Computed values

Q: What does DFT-PBE give for MgZn3O4 (space group Pm) (remark: doubtful: it includes the strain energy of another functional's geometry)?
A: The formation energy is -1.67 eV/atom.

Task: estimate the DFT-PBE result for W2ZnCuO8 (space group P2, monoclinic).
Answer: formation energy -1.77 eV/atom

Q: What does DFT-PBE give for GeTiO3 (space group Amm2)?
A: The formation energy is -2.17 eV/atom.

Q: What does DFT-r2SCAN give for ZrSnSe4 (space group I-4, tetragonal)?
A: The formation energy is -0.78 eV/atom.

Task: estimate the MACE-MPA-0 (machine-learned potential) result for BiSbSe3 (space group C2/m) (remark: doubtful: it includes the strain energy of another functional's geometry).
Answer: formation energy -0.24 eV/atom

Q: What does DFT-PBE give for NiFe3B4 (space group Pmn2_1, orthorhombic) (remark: doubtful: it includes the strain energy of another functional's geometry)?
A: The formation energy is -0.33 eV/atom.

Q: What does PBE+rVV10L give for AlGaInAs3 (space group Imm2, orthorhombic) (remark: doubtful: it includes the strain energy of another functional's geometry)?
A: The formation energy is -0.30 eV/atom.

Q: What does DFT-PBEsol give for Pb3TiO6 (space group P4/mmm, tetragonal)?
A: The formation energy is -1.60 eV/atom.